{"formula": "cubic SrSnO3", "sg": "Pm-3m", "case": "neutral Li interstitial, 40-atom cell, from the pure elements", "xc": "PET-MAD-S 1.6 (machine-learned potential)", "energy of formation [eV]": -0.28}